r2SCAN meta-GGA predicts that V6Ga2CN (C2/m) has an avg. distance from C to its 6 NNs of 2.013 Å and an avg. distance from N to its 6 NNs of 1.994 Å.
DFT (PBEsol) predicts that In3Al6BC2 (C2/m) has an avg. distance from C to its 6 NNs of 2.091 Å and an avg. distance from B to its 6 NNs of 2.134 Å.